Formula & Space group & Case & Theory & Lowest optical phonon at the zone centre (negative if imaginary) [cm⁻¹] & Mean electronic relative permittivity \\
\hline
NaAgClBr & R3m & +3% biaxial strain in the (0001) plane, other dimensions held & DFT-PBE & 30.43 & 3.553 \\